Calculated properties

Task: estimate the vdW-DF-cx result for Sn substituting for Sb (site 2 of 2) in a sheet of Bi3InSb2Te9 (1 in 4).
Answer: theoretical maximum bandgap in the neighbourhood of the Fermi energy 0.442 eV and theoretical energy of the lowest unoccupied state relative to the highest occupied state 0.000 eV

Q: What does DFT-r2SCAN give for S incorporated on the Sb sublattice (S_Sb) (site 2 of 2) in trizinc diantimonide (P-1) (1 of 12 replaced)?
A: The average of the 6 shortest interatomic distances from the doping site is 2.785 Å and the relative variation of the volume per atom is -2.943 %.